Compound	System	Theory	Remark	Reaction energy of the ligand's uptake [eV]
bixbyite-structure Y₂O₃(111) fluorinated to 3.1 F per nm²	reaction Y* + F* + HNMe2(g) → Y(NMe2)* + HF(g) at a top Y atom (originally bonded to 3 O and 3 F), 1.94 nm² cell	HSE06-D3(BJ)//r2SCAN+rVV10	not checked against measurements	1.88
(110) surface of iron with one adatom	reaction FeCl2* + PMe3(g) → FeCl2(PMe3)* at the added Fe atom (originally bonded to 4 Fe), 1.44 nm² cell	r2SCAN+rVV10	not checked against measurements; a ligand lies nearer to the terrace than to the adatom; a state may be metastable	-1.80
GaF₃(011̄2) with a single GaF₃ unit added	reaction Ga* + F* + C2H6(g) → Ga(C2H5)* + HF(g) at the added Ga atom (originally bonded to 6 F), 2.01 nm² cell	rev-vdW-DF2//r2SCAN+rVV10	not checked against measurements	0.32
bare (1̄11) surface of monoclinic HfO₂	reaction Hf(acac)3* + Hacac(g) → Hf(acac)4* + H* (on O) at a top Hf atom (originally bonded to 6 O), 1.31 nm² cell	RPBE//r2SCAN+rVV10	not checked against measurements; a state may be metastable; crowded by its periodic images	0.53
GaN(0001) at θ(F) = 0.75 ML with respect to top-layer Ga	reaction Ga(Me2amd)* + F* + H(Me2amd)(g) → Ga(Me2amd)2* + HF(g) (Me2amd = N,N'-dimethylacetamidinate) at a top Ga atom (originally bonded to 3 N and 3 F), 1.40 nm² cell	HSE06-D3(BJ)//r2SCAN+rVV10	not checked against measurements; a state may be metastable; the polar slab has an unscreened field	2.68
α-AlF₃(011̄2) + 1 AlF₃	reaction Al(N2H4)* + N2H4(g) → Al(N2H4)2* at the added Al atom (originally bonded to 5 F), 1.92 nm² cell	ωB97M-V//r2SCAN+rVV10	not checked against measurements; a state may be metastable	-1.84
(001) facet of SnF₄	reaction SnBr2* + F* + SiBr4(g) → SnBr3* + SiFBr3(g) at a top Sn atom (originally bonded to 6 F), 1.65 nm² cell	rev-vdW-DF2//r2SCAN+rVV10	not checked against measurements; a state may be metastable	-0.42
CrF₃(011̄2) at its fivefold site	reaction CrCl* + F* + SiCl4(g) → CrCl2* + SiFCl3(g) at a top Cr atom (originally bonded to 5 F), 1.27 nm² cell	HSE06-D3(BJ)//r2SCAN+rVV10	not checked against measurements; a state may be metastable	-0.16
AlN(0001), with three F for every four top Al atoms	reaction Al(OCH3)* + F* + CH3OH(g) → Al(OCH3)2* + HF(g) at a top Al atom (originally bonded to 3 N and 3 F), 1.33 nm² cell	ωB97M-V//r2SCAN+rVV10	not checked against measurements; a state may be metastable; the polar slab has an unscreened field	-0.14
bixbyite-structure In₂O₃(111) fluorinated to 3.4 F per nm²	reaction In* + N2H4(g) → In(N2H4)* at a top In atom (originally bonded to 3 O and 3 F), 1.78 nm² cell	HSE06-D3(BJ)//r2SCAN+rVV10	not checked against measurements; a state may be metastable	-0.89
(111) facet of CaF₂	reaction Ca* + F* + SiH4(g) → CaH* + SiH3F(g) at a top Ca atom (originally bonded to 7 F), 1.52 nm² cell	ωB97M-V//r2SCAN+rVV10	not checked against measurements	1.31
fluorinated anatase TiO₂(101) carrying 10.3 F/nm²	reaction TiH2* + F* + SiH4(g) → TiH3* + SiH3F(g) at a top Ti atom (originally bonded to 4 O and 2 F), 1.16 nm² cell	ωB97M-V//r2SCAN+rVV10	not checked against measurements; a state may be metastable	1.84
δ-ZnCl2(100)	reaction Zn* + SMe2(g) → Zn(SMe2)* at a top Zn atom (originally bonded to 4 Cl), 1.82 nm² cell	ωB97M-V//r2SCAN+rVV10	not checked against measurements	-0.72
(110) surface of α-PdCl₂	reaction Pd(Me2amd)* + Cl* + H(Me2amd)(g) → Pd(Me2amd)2* + HCl(g) (Me2amd = N,N'-dimethylacetamidinate) at a top Pd atom (originally bonded to 4 Cl), 1.55 nm² cell	r2SCAN+rVV10	not checked against measurements	0.16
pristine NiO(100) surface	reaction NiCl2(PMe3)* + PMe3(g) → NiCl2(PMe3)2* at a top Ni atom (originally bonded to 5 O), 1.38 nm² cell	HSE06-D3(BJ)//r2SCAN+rVV10	not checked against measurements	-0.71
MnCl2(10-14)	reaction Mn(THF)* + THF(g) → Mn(THF)2* at a top Mn atom (originally bonded to 5 Cl), 1.58 nm² cell	HSE06-D3(BJ)//r2SCAN+rVV10	not checked against measurements; a state may be metastable	-0.44
YF₃(010) with a single YF₃ unit added	reaction Y(CH3)2* + F* + Al(CH3)3(g) → Y(CH3)3* + AlF(CH3)2(g) at the added Y atom (originally bonded to 6 F), 1.66 nm² cell	RPBE//r2SCAN+rVV10	not checked against measurements	1.21
fluorinated α-phase Al₂O₃(0001) with 10.2 F per square nanometre	reaction Al(CF3COO)2* + F* + CF3COOH(g) → Al(CF3COO)3* + HF(g) at a top Al atom (originally bonded to 3 F and 3 O), in a rebuilt form of the surface, 1.37 nm² cell	RPBE//r2SCAN+rVV10	not checked against measurements; a state may be metastable; the surface has many rebuilt forms, and lower ones may exist	0.99
(110) facet of NiF₂	reaction NiI* + F* + SiI4(g) → NiI2* + SiFI3(g) at a top Ni atom (originally bonded to 5 F), 1.20 nm² cell	HSE06-D3(BJ)//r2SCAN+rVV10	not checked against measurements	0.32
fluorinated rutile SnO₂(110) (9.3 F/nm²)	reaction Sn* + N2H4(g) → Sn(N2H4)* at a top Sn atom (originally bonded to 5 O and 1 F), 1.29 nm² cell	r2SCAN+rVV10	not checked against measurements; a state may be metastable; sensitive to the slab's thickness	-1.22
β-PbF₂(111) slab	reaction Pb* + F* + HBr(g) → PbBr* + HF(g) at a top Pb atom (originally bonded to 7 F), 1.35 nm² cell	RPBE//r2SCAN+rVV10	not checked against measurements; may include a rearrangement of the surface	0.60
β-ZrF4(-111)	reaction ZrH2* + F* + SiH4(g) → ZrH3* + SiH3F(g) at a top Zr atom (originally bonded to 6 F), 1.80 nm² cell	r2SCAN+rVV10	not checked against measurements	0.87
fluorinated (010)-oriented beta-phase Ga₂O₃, fluorine areal density 11.6×10¹⁴ cm⁻²	reaction Ga(NH2)* + F* + NH3(g) → Ga(NH2)2* + HF(g) at a top Ga atom (originally bonded to 3 F and 2 O), 1.37 nm² cell	r2SCAN+rVV10	not checked against measurements; the surface is metastable, as it has a lower form	-0.06
a-HfOF₂	reaction HfH3* + F* + SiH4(g) → HfH4* + SiH3F(g) at a top Hf atom (originally bonded to 6 F), 1.39 nm² cell	rev-vdW-DF2//r2SCAN+rVV10	not checked against measurements; one site of one small amorphous model	0.69